Computed values

Formula	System	Theory	Static permittivity perpendicular to c (at fixed strain)	Static permittivity along c (at fixed strain)
wurtzite AlN co-doped with Mg (8.33% of cation sites) and Ta (4.17% of cation sites)	σ = 0, single SQS configuration, Al₄₂Mg₄Ta₂N₄₈	DFT (r2SCAN)	8.14	9.81